Simulation summary

[r²SCAN+rVV10] Si(100)-(2×1):H with one H on each dimer atom, etch step (*Si)2(*SiH)Si(OH) + HF(g) → (*Si)2SiF(OH) + *SiH2 (HF breaking the Si-Si dimer bond), 1.18 nm² supercell: bond distance of the new Si–F bond in the final state = 1.61 Å, bond distance of the new Si–H bond in the final state = 1.48 Å
[HSE06 (relaxed in HSE06)] interstitial H in amorphous In-Ga-Zn oxide (In:Ga:Zn = 5:1:6), mean over samples, Fermi level at the conduction band minimum, against ½H2 (remark: a learned potential made the glass; the activation energy is too high, to judge by measurements): E_form,min + E_mig (long-range), charge +1 = 0.02 eV
[DFT-HSE06] vacant oxygen site near the boundary between amorphous Al₂O₃ and the (2̄01) face of β-phase Ga₂O₃, at a depth of 1.0 Å in amorphous Al₂O₃ from interface 2, 3-fold coordinated by Al (remark: one site in one model; a metastable level; this method missed its lab check): (+1/0) charge transition level above the VBM of β-Ga₂O₃ = 4.03 eV, transition level below conduction band of β-Ga2O3 (+1/0) = 0.16 eV, +1/0 trap level above the valence band edge of amorphous Al₂O₃ = 3.32 eV, depth of the (+1/0) defect level below the conduction band edge of amorphous Al₂O₃ = 2.12 eV
[PBE0-D3(BJ)//ωB97X-D3(BJ)] the gas-phase dissociative ionization e⁻ + AlH(nPr) → Al(nPr) + H⁺ + 2 e⁻ (remark: not checked against measurements): thermochemical reaction threshold ΔE(0 K) = 15.70 eV
[HSE06 + Boltzmann transport with a constant relaxation time] shandite-type Pd₃Pb₂Se₂, cell and coordinates from the r²SCAN meta-GGA (remark: the same calculation in r2SCAN missed its lab check on Hall coefficients for a constant mean free path; the mean Hall coefficient's sign depends on the scattering that is assumed): ordinary low-field Hall coefficient R_H for B ∥ a at 295 K (negative for electrons) = -24.0 ×10⁻¹⁰ m³/C, weak-field ordinary Hall constant at 295 K for a c-axis field (positive if hole-like) = 2.77 ×10⁻¹⁰ m³/C, 295 K ordinary Hall coeff. (low field, avg. over directions, − for electrons, + for holes) = -15.1 ×10⁻¹⁰ m³/C
[ωB97M-V//ωB97X-D3(BJ)] the gas-phase dissociative ionization e⁻ + Si(NEt2)(OMe)2 → Si(NEt2)(OMe)⁺ + OCH3 + 2 e⁻ (remark: not checked against measurements): thermochemical reaction threshold ΔE(0 K) = 10.49 eV
[DFT-r2SCAN] reduced-density amorphous InGaZnO₄ (ρ = 4.75 g cm⁻³), O atom (bonded to 1 Ga and 2 Zn; 3.27 Å from the defect) at an O vacancy holding two H (charge +2; as one H on metal and a hydroxyl; the missing O was bonded to 1 In, 1 Ga and 1 Zn; nearest metals Ga at 1.8 Å, In at 2.1 Å, Zn at 2.6 Å, Ga at 3.1 Å and Zn at 3.8 Å) (remark: such values missed their lab check; a learned potential made the glass): ¹⁷O QCC (C_Q) = 4.92 MHz, η (EFG) = 0.16
[ωB97M-V/SMD//B3LYP-D4] Si–Ge bond cleavage in SiH(GeH₃)(OH)-GeH₃ (a cluster model of SiGe) by OH⁻ in aqueous solution, explicit solvation by 3 further H2O, 1 mol dm⁻³ etchant, by an associative mechanism (remark: this method missed its lab check; ωB97M-V's barriers for Ge and SiGe are far above those from measured etch rates): overall free-energy barrier ΔG‡ (25 °C, largest climb from the reactants or any earlier minimum) = 51.8 kJ/mol, log10 of the Eyring rate constant per bond (s⁻¹) at 25 °C and 1 M etchant = 3.7, log k_2 (Eyring, per bond, k_2 in M⁻¹ s⁻¹, 25 °C, infinite dilution) = 6.3